Calculated properties

RuCo2IrRh2Al6 (space group Fmm2) by HSEsol (remark: doubtful: it includes the strain energy of another functional's geometry) => total energy with respect to the Pmm2 configuration with 33% unlike-atom pairs -10.06 meV/atom